Computed values

Crystal & Symmetry & Case & Method & Result \\
\hline
SnSr₄O₅ & Cm & - & r²SCAN & density 5.29 g/cm³; decomposition energy (negative if stable) 52 meV/atom; atomization energy per atom 5.12 eV per atom \\
Sc4MoN4 & P4mm & - & r²SCAN & density 5.15 g/cm³; decomposition energy (negative if stable) 47 meV/atom; atomization energy per atom 6.43 eV per atom; DOS at the Fermi level 0.08 per eV per atom \\
BaZnSbTe4 & Pm & - & r²SCAN & density 5.79 g/cm³; decomposition energy (negative if stable) 52 meV/atom; atomization energy per atom 2.94 eV per atom; DOS at the Fermi level 0.16 per eV per atom \\
Al₄GeC₂ & P2₁ & - & r²SCAN & density 2.96 g/cm³; decomposition energy (negative if stable) 247 meV/atom; atomization energy per atom 4.68 eV per atom \\
GeSi₂O₂ & P222₁ & nonmagnetic calculation & r²SCAN & density 3.20 g/cm³; atomization energy per atom 5.52 eV per atom \\
TiSrBaF₆ & Imm2 & - & r2SCAN+U & density 4.57 g/cm³; decomposition energy (negative if stable) 76 meV/atom \\
RhMnLaO₄ & P-1 & - & r2SCAN+U & density 7.16 g/cm³; decomposition energy (negative if stable) 68 meV/atom; DOS at the Fermi level 0.19 per eV per atom \\
SbI₂Cl & P-1 & - & r2SCAN+rVV10 & density 4.42 g/cm³; decomposition energy (negative if stable) 38 meV/atom; atomization energy per atom 2.33 eV per atom \\
CrSCl & I41/a & - & r2SCAN+rVV10 & density 3.37 g/cm³; decomposition energy (negative if stable) 15 meV/atom; atomization energy per atom 3.99 eV per atom \\
MoHf₂C₃ & P-3m1 & - & r²SCAN & density 11.60 g/cm³; decomposition energy (negative if stable) 79 meV/atom; atomization energy per atom 7.58 eV per atom; DOS at the Fermi level 0.21 per eV per atom \\
Mo₄Gd₄O₁₁ & Pbam & - & r2SCAN+U & density 7.65 g/cm³; decomposition energy (negative if stable) 112 meV/atom \\
Ni3Sb2O8 & Cm & - & r2SCAN+U & density 5.56 g/cm³; decomposition energy (negative if stable) 410 meV/atom \\
ScYO₂ & R-3m & - & r²SCAN & density 5.52 g/cm³; decomposition energy (negative if stable) 160 meV/atom; atomization energy per atom 6.52 eV per atom; DOS at the Fermi level 0.23 per eV per atom \\
Y₃ScO₁₂H₁₂ & Pm & - & r2SCAN+rVV10 & density 3.73 g/cm³; decomposition energy (negative if stable) 28 meV/atom; atomization energy per atom 4.95 eV per atom \\
CuF & I4/mmm & - & r²SCAN & density 5.02 g/cm³; atomization energy per atom 3.47 eV per atom \\
In3B4 & C2/m & - & r²SCAN & density 5.74 g/cm³; atomization energy per atom 4.51 eV per atom; DOS at the Fermi level 0.20 per eV per atom \\